crystal  symmetry  functional  remark  net spin moment [μB/atom]
CsRbPdTeO5  Pmmn, No. 59  DFT (r2SCAN)  -  0.0
NaLa7Bi7IO32  P2, No. 3  DFT (r2SCAN)  -  0.0
ZnNi4O8  R-3m, No. 166  hybrid DFT (HSE06)  -  0.0
Sc24GeTe11S24  Pmmm, No. 47  LAK  -  0.0
Ta2O5 (tantalum(V) oxide)  Cm, No. 8  DFT (r2SCAN)  -  0.0
Gd7Cu16MnO32  P2, No. 3  r2SCAN+U  the magnetic order is undecided  0.1
Ag3InF6  R3, No. 146  r2SCAN+rVV10  -  0.0
La3Y2Hf5N10  R-3m, No. 166  DFT (r2SCAN)  -  0.0
TaNi2Te2  Pnma, No. 62  optB88-vdW  -  0.0
BaSrScGaSnO3  P4/nmm, No. 129  DFT (PBEsol)  -  0.0
PbLa3Mo6O24  P1, No. 1  r2SCANh  -  0.0
SrHfSb2  R-3m, No. 166  DFT (r2SCAN)  -  0.0